Computed values

Q: What does scalar-relativistic LDA give for an isolated pair of neutral Ba and W atoms (lowest electronic state found, relative to the separate atoms) (remark: not checked against measurements)?
A: The interaction energy (0.9 Å apart) is 492.2 eV, the interaction energy (1 Å apart) is 310.4 eV and the interaction energy (1.1 Å apart) is 198.3 eV.

Task: estimate the r2SCAN on r2SCAN+rVV10 geometries result for an N atom (in C6H19N3Sn; bonded to 2 C and Sn; one of 2 alike) of reacted Sn(NMe2)4 (split into C6H19N3Sn (with H from the slab, on Si) and C2H6N (on Si)) on Si(100)-(2×1) with every dimer capped by one OH and one H, the OH groups aligned on one side of the row (surface coverage 0.85 nm⁻²) (remark: other products may be lower).
Answer: Bader charge of N (ground state) -1.28 e, Bader charge of N (with the core hole, counting its charge) -1.18 e, adsorbate's gain of Bader electrons with the core hole (which overstates the charge transfer) 0.33 and range of the initial-state N 1s shifts over the like atoms (highest less lowest) 0.20 eV

Q: What does HSE06 + Boltzmann transport with a constant mean free path give for WAl4 in Cm (r2SCAN structure, axes c < a < b) (remark: the same calculation in r2SCAN missed its lab check; the mean Hall coefficient's sign depends on the scattering that is assumed; so anisotropic that a polycrystal's value can lie far from the mean)?
A: The ordinary weak-field Hall coefficient at 295 K (negative if electron-like) (averaged over directions) is 3.45 ×10⁻¹⁰ m³/C.

Q: What does r2SCAN + Landauer transport give for Mo_Al at the Σ5(310)[001] STGB in RuAl (CsCl structure) (1.18 solute atoms/nm²) (remark: this method missed its lab check on pure metals' clean boundaries; the solute hardly binds there; the solute's site lies off the boundary plane; may not be converged)?
A: The specific resistance added to the clean boundary's is 0.030 fΩ m², the specific resistance is 2.43 fΩ m², the mean electron reflection probability is 76.0 % and the Landauer conductance per area is 0.3134 ×10¹⁵ S/m².

Q: What does PBEsol + Boltzmann transport give for fcc copper (111) with a clean, smooth surface (primitive surface mesh) (remark: the same calculation in r2SCAN missed its lab check)?
A: The diffuseness 1 - p of electron scattering (share of drift momentum lost, 0 if specular) is 0.199, the added resistivity times thickness per surface of a thick film is 2.30 μΩ cm nm, the diffuseness 1 - p of electron scattering (share of drift momentum lost, 0 if specular) (before relaxation) is 0.199 and the added resistivity times thickness per surface of a thick film (if it were fully diffuse) is 11.55 μΩ cm nm.

Task: estimate the ωB97M-V//PBE0-D3(BJ) result for the gas-phase reaction SiF3(NiPr2) → SiF3 + NiPr2 (remark: not checked against measurements).
Answer: bond dissociation enthalpy at 298 K 445.3 kJ/mol, Gibbs energy of reaction at 298 K and 1 bar 388 kJ/mol, Gibbs energy of reaction at 500 K and 1 bar 348 kJ/mol and Gibbs energy of reaction at 700 K and 1 bar 309 kJ/mol

Q: What does HISS give for S on O's site in MgO in Fm-3m (net spin 1 μB at charge +1 and 0 μB at charge 0) (remark: such values missed their lab check)?
A: The vertical emission energy if radiative (electron capture at charge +1) is 5.65 eV and the vertical photoionization energy (hole release from charge +1) is 2.16 eV.

Q: What does RPBE//rev-vdW-DF2 give for Mo((CH3)3CN)2(N(CH3)2)(NH2) adsorbed on Mo/N-terminated β-Mo2N(001) (remark: the same calculation in rev-vdW-DF2 missed its lab check)?
A: The formation energy (against Mo(s), CH4(g), NH3(g) and H2(g)) is 8.46 eV.

Q: What does r2SCAN+rVV10 give for a C atom (bonded to O and 2 C) of intact adsorbed hexafluoroacetylacetone (enol) on bare monoclinic ZrO2(-111) (coverage 0.75 per nm²) (remark: at best metastable, as a reacted form is lower)?
A: The bond length C-O is 1.30 Å, the shortest bond length C-C is 1.35 Å, the longest bond length C-C is 1.52 Å and the height above the adsorbate-free surface's top heavy atom is 1.7 Å.

Q: What does LAK on r2SCAN geometries give for a Ga atom (bonded to 4 O; 3.70 Å from the defect) at an O vacancy holding one H (charge -1; as H on metal; the missing O was bonded to 2 In and 1 Zn; nearest metals Zn at 1.7 Å, In at 1.7 Å, In at 2.3 Å, Zn at 3.2 Å and In at 3.3 Å) in reduced-density amorphous InGaZnO4 (ρ = 5.53 g cm⁻³) (remark: such values missed their lab check; a learned potential made the glass; metals trap two of the electrons, and in HSE06 such forms are almost never as stable as charge +1)?
A: The quadrupole coupling C_Q of ⁷¹Ga is -17.6 MHz.

Q: What does r2SCAN-D4//ωB97X-D3(BJ) give for the dissociation of SiCl4 into SiCl3 and Cl in the gas phase (remark: not checked against measurements)?
A: The bond dissociation energy at 0 K is 4.53 eV.

Task: estimate the RPBE//rev-vdW-DF2 result for the (001) surface plane of ZrAl3 (zirconium trialuminide) in No. 139 (outer planes as cut: Zr/Al/Al2/Al at depths of 0.0/0.1/2.3/4.4 Å, axes: 4.0 × 4.0 × 17.3 Å) (remark: not checked against measurements).
Answer: surface energy (at mid-range chemical potentials) 2.00 J/m²

Task: estimate the HSE06 result for V_O defect in amorphous In-Zn oxide, In/Zn = 2/1 (7 sites averaged, 3 In and 1 Zn around the O site, E_F at the conduction band minimum, chemical potential referenced to ½O2) (remark: a learned potential made the glass; not checked against measurements).
Answer: formation energy (charge +2) 1.83 eV

Task: estimate the r2SCAN ΔSCF result for an O atom (bonded to 2 Si at 1.60 to 1.63 Å with an angle of 135°; 3.6 Å into the amorphous SiO2 from the electrode's outer plane) in a stack of TiN(001)/a-SiO2/TiN(001) stack with 1.7 extra O atoms per nm² (remark: atoms' shifts narrowly missed their lab check; one small model of the interface; the shift's zero is unsure by a few tenths of an eV).
Answer: core-level O 1s binding-energy shift (relative to the mean line 3 to 5.5 Å from the metal in the amorphous SiO2) 0.23 eV

Q: What does rev-vdW-DF2 give for CHCO* → CHC* + O* on Pt(111) (remark: not checked against measurements)?
A: The reaction energy (each species adsorbed separately) is 1.59 eV.

Q: What does transition-state theory on RPBE//r2SCAN+rVV10 give for the etch step *NbOF2 + *F → NbOF3(g) (the Nb is an adatom, and takes F from the terrace) on Nb(110) at a terrace loading of 0.8 F/nm² (1.23 nm² surface cell) (remark: not checked against measurements; its electronic state is in doubt; the products lie above the transition state; the saddle may be that of another motion)?
A: The log10 of the rate constant of crossing the barrier in s⁻¹ (25 °C) is 4.6, the log10 of the rate constant of crossing the barrier in s⁻¹ (250 °C) is 8.1 and the log10 of the rate constant of crossing the barrier in s⁻¹ (600 °C) is 10.0.